ReCl₅···SiH₂Cl₂ precursor complex on the gas-phase silylation pathway to Re(SiHCl₂)Cl₄ + HCl, triplet spin state / ωB97X-V / Re-Cl distance (bond that the reaction breaks) 2.31 Å / Re-Cl Mayer bond order (bond that the reaction breaks) 0.98 / H-Si distance (bond that the reaction breaks) 1.47 Å / H-Si Mayer bond order (bond that the reaction breaks) 0.94 / Re-Si distance (bond that the reaction forms) 4.91 Å / Re-Si Mayer bond order (bond that the reaction forms) 0.00